Cr2PI (Pmn21), +2% uniaxial strain along [001], other dimensions held / PBE / average nearest-neighbour interatomic distance 2.567 Å / d_min(Cr–first shell) 2.401 Å / longest Cr bond length in the first coordination shell 2.477 Å
rock-salt AgCl (Fm-3m), +3% uniaxial strain along [001], other dimensions held / r2SCAN / average nearest-neighbour interatomic distance 2.773 Å / d_min(Cl–first shell) 2.773 Å / longest Cl bond length in the first coordination shell 2.856 Å
TaSnS4, two-dimensional structure / PBEsol / average nearest-neighbour interatomic distance 2.480 Å / thickness excluding van der Waals radii 2.881 Å / lattice parameter a 3.485 Å / unit-cell edge length b 6.449 Å / avg. NN distance at the Ta site (6 neighbors) 2.466 Å
ScAlO3 (R32, rhombohedral), +2.4% uniaxial strain along [0001], other dimensions held / PBE / average nearest-neighbour interatomic distance 1.990 Å / d_min(Sc–first shell) 2.039 Å / longest Sc bond length in the first coordination shell 2.228 Å
AgCuSe (Cmcm, orthorhombic), +1.8% shear strain between [001] and [100] / r2SCAN / average nearest-neighbour interatomic distance 2.440 Å / d_min(Se–first shell) 2.380 Å / longest Se bond length in the first coordination shell 2.559 Å
TaMnRuAl (F-43m, cubic), -1.5% biaxial strain in the (001) plane, other dimensions held / LDA / average nearest-neighbour interatomic distance 2.567 Å / d_min(Mn–first shell) 2.567 Å / longest Mn bond length in the first coordination shell 2.567 Å
Zr2PtNiSn2 (R3m, rhombohedral), +3% uniaxial strain along [1-100], other dimensions held / PBE / average nearest-neighbour interatomic distance 2.696 Å / d_min(Ni–first shell) 2.657 Å / longest Ni bond length in the first coordination shell 2.787 Å
orthorhombic NiGe (Pnma), +3.38% shear strain between [100] and [010] / PBEsol / average nearest-neighbour interatomic distance 2.324 Å / d_min(Ni–first shell) 2.324 Å / longest Ni bond length in the first coordination shell 2.771 Å
HoBi (Fm-3m, cubic), +4.5% shear strain between [110] and [001] / PBEsol / average nearest-neighbour interatomic distance 3.140 Å / d_min(Bi–first shell) 3.140 Å / longest Bi bond length in the first coordination shell 3.141 Å
YTlO3 (R32, rhombohedral), on the lattice of YInO3 / PBE / average nearest-neighbour interatomic distance 2.195 Å / avg. NN distance at the Tl site (6 neighbors) 2.287 Å
Ca3ZrSn2O9 (Cmmm), on the lattice of Pb3ZrSn2O9 / r2SCAN / average nearest-neighbour interatomic distance 2.158 Å / avg. NN distance at the Ca site (12 neighbors) 2.910 Å
Cs2TlFeF6 (Fm-3m, cubic), +2.25% shear strain between [110] and [001] / LDA / average nearest-neighbour interatomic distance 2.232 Å / d_min(Fe–first shell) 1.923 Å / longest Fe bond length in the first coordination shell 1.923 Å
SnSi4C5 (R3m), +0.75% shear strain between [1-100] and [0001] / PBE / average nearest-neighbour interatomic distance 1.911 Å / d_min(Sn–first shell) 2.062 Å / longest Sn bond length in the first coordination shell 2.214 Å
AuHgPbP2 (Cm, monoclinic), -3.6% uniaxial strain along [001], other dimensions held / PBEsol / average nearest-neighbour interatomic distance 2.458 Å / d_min(Pb–first shell) 2.879 Å / longest Pb bond length in the first coordination shell 3.659 Å
ordered Ge0.75Si0.25 (C2/m, monoclinic), +1.6% biaxial strain in the (100) plane, other dimensions held / PBEsol / average nearest-neighbour interatomic distance 2.424 Å / d_min(Ge–first shell) 2.428 Å / longest Ge bond length in the first coordination shell 2.497 Å
Cu3In (Pm-3m), on the lattice of Ag3In / PBEsol / average nearest-neighbour interatomic distance 2.927 Å / avg. NN distance at the Cu site (12 neighbors) 2.927 Å